Crystal & Case & Functional & Remark & Result \\
\hline
C(CHCH$_{3}$)CHCHCHCH ring adsorbed on Ru(0001) & - & rev-vdW-DF2 & - & adsorption-induced change in zero-point energy -0.02 eV; net adsorbate charge (Bader partitioning of the electron density) -0.46 e; adsorption-induced work function change at a coverage of one adsorbate per 1.02 nm² -0.96 eV; maximum harmonic vibrational wavenumber of the adsorbate 3099 1/cm \\
CH$_{3}$CHCH$_{2}$/MoSi$_{2}$(110) (tetragonal phase, Mo/Si-terminated) & - & rev-vdW-DF2 & - & adsorption-induced change in zero-point energy -0.01 eV; net adsorbate charge (Bader partitioning of the electron density) -1.29 e; adsorption-induced work function change at a coverage of one adsorbate per 1.25 nm² -0.34 eV; maximum harmonic vibrational wavenumber of the adsorbate 2985 1/cm \\
AlI adsorbed on Al/Co-terminated CoAl(110) & - & rev-vdW-DF2 & - & adsorption-induced change in zero-point energy 0.04 eV; net adsorbate charge (Bader partitioning of the electron density) 0.71 e; adsorption-induced work function change at a coverage of one adsorbate per 0.91 nm² 0.21 eV; maximum harmonic vibrational wavenumber of the adsorbate 444 1/cm \\
CO$_{2}$ on Cu(111) & - & rev-vdW-DF2 & - & adsorption-induced change in zero-point energy 0.01 eV; net adsorbate charge (Bader partitioning of the electron density) -0.05 e; adsorption-induced work function change at a coverage of one adsorbate per 0.9 nm² -0.06 eV; maximum harmonic vibrational wavenumber of the adsorbate 2328 1/cm \\
H$_{2}$O on Si-terminated NbSi$_{2}$(10$\bar{1}$2) & - & rev-vdW-DF2 & - & adsorption-induced change in zero-point energy 0.07 eV; net adsorbate charge (Bader partitioning of the electron density) -0.02 e; adsorption-induced work function change at a coverage of one adsorbate per 1.53 nm² -0.38 eV; maximum harmonic vibrational wavenumber of the adsorbate 3640 1/cm \\
SiCl$_{3}$F on Si-terminated Mo$_{3}$Si(110) & - & rev-vdW-DF2 & - & adsorption-induced change in zero-point energy 0.02 eV; net adsorbate charge (Bader partitioning of the electron density) -0.05 e; adsorption-induced work function change at a coverage of one adsorbate per 1.35 nm² -0.02 eV; maximum harmonic vibrational wavenumber of the adsorbate 899 1/cm \\
SiH$_{3}$I on Si-terminated TaSi$_{2}$(10$\bar{1}$2) & - & rev-vdW-DF2 & - & adsorption-induced change in zero-point energy 0.01 eV; net adsorbate charge (Bader partitioning of the electron density) 0.04 e; adsorption-induced work function change at a coverage of one adsorbate per 1.53 nm² -0.54 eV; maximum harmonic vibrational wavenumber of the adsorbate 2192 1/cm \\
HF adsorbed on Rh(211) & - & rev-vdW-DF2 & - & adsorption-induced change in zero-point energy 0.03 eV; net adsorbate charge (Bader partitioning of the electron density) -0.07 e; adsorption-induced work function change at a coverage of one adsorbate per 1.07 nm² 0.20 eV; maximum harmonic vibrational wavenumber of the adsorbate 3337 1/cm \\
SiCl3OH adsorbed on Ru/Si-terminated CsCl-type RuSi(110) & - & rev-vdW-DF2 & - & adsorption-induced change in zero-point energy 0.01 eV; net adsorbate charge (Bader partitioning of the electron density) -0.02 e; adsorption-induced work function change at a coverage of one adsorbate per 0.97 nm² -0.38 eV; maximum harmonic vibrational wavenumber of the adsorbate 3352 1/cm \\
CH$_{3}$CH(CH$_{3}$)NH$_{2}$ on Si-terminated CoSi$_{2}$(111) & - & rev-vdW-DF2 & - & adsorption-induced change in zero-point energy 0.07 eV; net adsorbate charge (Bader partitioning of the electron density) -0.01 e; adsorption-induced work function change at a coverage of one adsorbate per 1.12 nm² -1.23 eV; maximum harmonic vibrational wavenumber of the adsorbate 3354 1/cm \\
AlH(CH$_{3}$)F adsorbed on the Al/Ir termination of IrAl(110) & - & rev-vdW-DF2 & a bond is so stretched that an adsorbate may be little more than its pieces & adsorption-induced change in zero-point energy 0.04 eV; net adsorbate charge (Bader partitioning of the electron density) 0.32 e; adsorption-induced work function change at a coverage of one adsorbate per 1.02 nm² -0.15 eV; maximum harmonic vibrational wavenumber of the adsorbate 3012 1/cm \\
CH3CCH adsorbed on Si/Ti-terminated C54-TiSi2(131) (axes a < b < c) & - & rev-vdW-DF2 & - & adsorption-induced change in zero-point energy 0.08 eV; net adsorbate charge (Bader partitioning of the electron density) -1.57 e; adsorption-induced work function change at a coverage of one adsorbate per 1.11 nm² -0.27 eV; maximum harmonic vibrational wavenumber of the adsorbate 2975 1/cm \\
H2O adsorbed on Al-terminated θ-CuAl2(001) & - & rev-vdW-DF2 & - & adsorption-induced change in zero-point energy 0.07 eV; net adsorbate charge (Bader partitioning of the electron density) -0.16 e; adsorption-induced work function change at a coverage of one adsorbate per 1.46 nm² -0.29 eV; maximum harmonic vibrational wavenumber of the adsorbate 3575 1/cm \\
CH3C(CH2)OH adsorbed on Al/Rh-terminated RhAl(110) & - & rev-vdW-DF2 & - & adsorption-induced change in zero-point energy 0.02 eV; net adsorbate charge (Bader partitioning of the electron density) -0.31 e; adsorption-induced work function change at a coverage of one adsorbate per 1.01 nm² -0.82 eV; maximum harmonic vibrational wavenumber of the adsorbate 3394 1/cm \\
Al(CH$_{3}$CH(CH$_{2}$)CH$_{3}$)Cl$_{2}$ adsorbed on Al-terminated Al$_{3}$Ta(110) & - & rev-vdW-DF2 & - & adsorption-induced change in zero-point energy -0.01 eV; net adsorbate charge (Bader partitioning of the electron density) -0.94 e; adsorption-induced work function change at a coverage of one adsorbate per 1.4 nm² 0.25 eV; maximum harmonic vibrational wavenumber of the adsorbate 2989 1/cm \\
Ti(N(CH3)2)2Cl2 adsorbed on N/Ti-terminated TiN(100) & - & rev-vdW-DF2 & - & adsorption-induced change in zero-point energy 0.09 eV; net adsorbate charge (Bader partitioning of the electron density) -0.78 e; adsorption-induced work function change at a coverage of one adsorbate per 1.07 nm² 0.36 eV; maximum harmonic vibrational wavenumber of the adsorbate 3070 1/cm \\
HMe-amd adsorbed on Al/Sc-terminated Al3Sc(111) & HMe-amd: N,N'-dimethylacetamidine & rev-vdW-DF2 & - & adsorption-induced change in zero-point energy 0.03 eV; net adsorbate charge (Bader partitioning of the electron density) -1.46 e; adsorption-induced work function change at a coverage of one adsorbate per 1.16 nm² -0.88 eV; maximum harmonic vibrational wavenumber of the adsorbate 3308 1/cm \\
CH$_{2}$CF$_{2}$ on Ir(111) & - & rev-vdW-DF2 & - & adsorption-induced change in zero-point energy 0.02 eV; net adsorbate charge (Bader partitioning of the electron density) -0.28 e; adsorption-induced work function change at a coverage of one adsorbate per 1.03 nm² 0.08 eV; maximum harmonic vibrational wavenumber of the adsorbate 3037 1/cm \\
F adsorbed on the Al-terminated γ-TiAl(110) surface & - & rev-vdW-DF2 & - & adsorption-induced change in zero-point energy 0.04 eV; net adsorbate charge (Bader partitioning of the electron density) -1.00 e; adsorption-induced work function change at a coverage of one adsorbate per 1.37 nm² 0.03 eV; maximum harmonic vibrational wavenumber of the adsorbate 336 1/cm \\
Pt(acac)2 on Pt(111) & acac: acetylacetonate & rev-vdW-DF2 & - & adsorption-induced change in zero-point energy -0.02 eV; net adsorbate charge (Bader partitioning of the electron density) 0.56 e; adsorption-induced work function change at a coverage of one adsorbate per 1.69 nm² -1.54 eV; maximum harmonic vibrational wavenumber of the adsorbate 3040 1/cm \\
cyclo-C(CH$_{2}$CH$_{3}$)CH$_{2}$CH$_{2}$CH$_{2}$CH adsorbed on the Al/Ni-terminated NiAl(110) surface & - & rev-vdW-DF2 & - & adsorption-induced change in zero-point energy -0.01 eV; net adsorbate charge (Bader partitioning of the electron density) -0.07 e; adsorption-induced work function change at a coverage of one adsorbate per 0.94 nm² -0.59 eV; maximum harmonic vibrational wavenumber of the adsorbate 3083 1/cm \\
Si-terminated IrSi(011) slab (axes b < a < c) carrying adsorbed PH$_{3}$ & - & rev-vdW-DF2 & - & adsorption-induced change in zero-point energy 0.12 eV; net adsorbate charge (Bader partitioning of the electron density) 0.28 e; adsorption-induced work function change at a coverage of one adsorbate per 1.57 nm² -0.40 eV; maximum harmonic vibrational wavenumber of the adsorbate 2346 1/cm \\
Ni(Me-amd)2 adsorbed on Ni(111) & Me-amd: N,N'-dimethylacetamidinate & rev-vdW-DF2 & - & adsorption-induced change in zero-point energy 0.05 eV; net adsorbate charge (Bader partitioning of the electron density) -0.52 e; adsorption-induced work function change at a coverage of one adsorbate per 1.32 nm² -1.60 eV; maximum harmonic vibrational wavenumber of the adsorbate 3036 1/cm \\
SiClI$_{3}$ adsorbed at the Si-terminated (011) face of MnP-structured RhSi, with axes b < a < c & - & rev-vdW-DF2 & some starts fell apart, so it may be short-lived & adsorption-induced change in zero-point energy 0 eV; net adsorbate charge (Bader partitioning of the electron density) 0.03 e; adsorption-induced work function change at a coverage of one adsorbate per 1.58 nm² -0.24 eV; maximum harmonic vibrational wavenumber of the adsorbate 517 1/cm \\